{"formula": "Ga2SeS", "case": "atomically thin sheet", "xc": "PBE+D3(BJ)", "lattice constant a [Å]": 3.692, "mean distance to the nearest neighbour [Å]": 2.420, "height between the outermost atoms [Å]": 4.750}
{"formula": "BiInSeTe2", "case": "sheet, two layers, parallel, Te over Se", "xc": "PBE+D3(BJ)", "lattice constant a [Å]": 4.228, "mean distance to the nearest neighbour [Å]": 2.961, "height between the outermost atoms [Å]": 16.69, "spacing of the two layers' centres [Å]": 9.764}
{"formula": "orthorhombic MnNiAs", "sg": "Pmm2, no. 25", "xc": "DFT-PBEsol", "lattice constant a [Å]": 3.545, "lattice constant b [Å]": 3.608, "lattice constant c [Å]": 5.923, "density [g/cm³]": 8.264, "mean distance to the nearest neighbour [Å]": 2.344, "mean distance from Mn to its 9 nearest neighbours [Å]": 2.537}
{"formula": "trigonal ZrSe2", "sg": "P-3m1, no. 164", "xc": "PBE+D3(BJ)", "lattice constant a [Å]": 3.737, "lattice constant c [Å]": 6.033, "density [g/cm³]": 5.672, "mean distance to the nearest neighbour [Å]": 2.686, "mean distance from Zr to its 6 nearest neighbours [Å]": 2.686, "expt.": "a = 3.8 Å (CdI2 type), density 5.47 g/cm³"}
{"formula": "trigonal InAlPSb", "sg": "P3m1, no. 156", "xc": "DFT-PBE", "lattice constant a [Å]": 4.254, "lattice constant c [Å]": 7.134, "density [g/cm³]": 4.375, "mean distance to the nearest neighbour [Å]": 2.584, "mean distance from Sb to its 4 nearest neighbours [Å]": 2.735}
{"formula": "orthorhombic In3AlP4", "sg": "Amm2, no. 38", "xc": "DFT-PBE", "lattice constant a [Å]": 4.130, "lattice constant b [Å]": 8.263, "lattice constant c [Å]": 11.69, "density [g/cm³]": 4.125, "mean distance to the nearest neighbour [Å]": 2.480, "mean distance from P to its 4 nearest neighbours [Å]": 2.531}
{"formula": "ScSbTe3", "case": "atomically thin sheet", "xc": "r2SCAN+D3(BJ)", "lattice constant a [Å]": 4.207, "mean distance to the nearest neighbour [Å]": 2.934, "height between the outermost atoms [Å]": 7.097}
{"formula": "PbGeSe2Te", "case": "atomically thin sheet, 180°-twisted bilayer, Se-on-Te stacking", "xc": "rVV10", "lattice constant a [Å]": 4.005, "mean distance to the nearest neighbour [Å]": 2.812, "height between the outermost atoms [Å]": 17.83, "spacing of the two layers' centres [Å]": 10.22}
{"formula": "VS2", "case": "atomically thin sheet, bilayer, parallel stacking, S over V", "xc": "PBE+D3(BJ)", "lattice constant a [Å]": 3.137, "mean distance to the nearest neighbour [Å]": 2.343, "height between the outermost atoms [Å]": 8.775, "spacing of the two layers' centres [Å]": 5.789}
{"formula": "ZrSSe", "case": "atomically thin sheet", "xc": "PBE+D3(BJ)", "lattice constant a [Å]": 3.695, "mean distance to the nearest neighbour [Å]": 2.600, "height between the outermost atoms [Å]": 3.049}
{"formula": "GaSe", "case": "atomically thin sheet, bilayer, one layer rotated by 180°, Se at the hollow site", "xc": "PBE+D3(BJ)", "lattice constant a [Å]": 3.779, "mean distance to the nearest neighbour [Å]": 2.469, "height between the outermost atoms [Å]": 12.75, "spacing of the two layers' centres [Å]": 7.920}
{"formula": "rhombohedral HfNbCN", "sg": "R3m, no. 160", "xc": "DFT-PBE", "lattice constant a [Å]": 3.191, "lattice constant c [Å]": 15.73, "density [g/cm³]": 10.68, "mean distance to the nearest neighbour [Å]": 2.245, "mean distance from Nb to its 6 nearest neighbours [Å]": 2.256}
{"formula": "monoclinic K2ClI", "sg": "C2/m, no. 12", "xc": "DFT (LDA)", "lattice constant a [Å]": 15.02, "lattice constant b [Å]": 4.540, "lattice constant c [Å]": 7.923, "density [g/cm³]": 3.005, "mean distance to the nearest neighbour [Å]": 3.143, "β of the conventional cell [°]": 100.3}
{"formula": "rhombohedral In2Ga2PAs3", "sg": "R3m, no. 160", "xc": "DFT-PBE", "lattice constant a [Å]": 4.177, "lattice constant c [Å]": 41.13, "density [g/cm³]": 5.008, "mean distance to the nearest neighbour [Å]": 2.521, "mean distance from Ga to its 4 nearest neighbours [Å]": 2.513}
{"formula": "rock-salt ZrN", "xc": "DFT-PBE", "lattice constant a [Å]": 4.595, "density [g/cm³]": 7.206, "mean distance to the nearest neighbour [Å]": 2.297, "mean distance from Zr to its 6 nearest neighbours [Å]": 2.297, "expt.": "a = 4.56 Å (cubic, 298 K), density 7.349 g/cm³ (NaCl type, X-ray density)"}
{"formula": "FeZnSb2", "sg": "P-3m1", "xc": "DFT-PBEsol", "lattice constant a [Å]": 4.148, "lattice constant c [Å]": 5.080, "density [g/cm³]": 8.000, "mean distance to the nearest neighbour [Å]": 2.574, "mean distance from Zn to its 8 nearest neighbours [Å]": 2.758}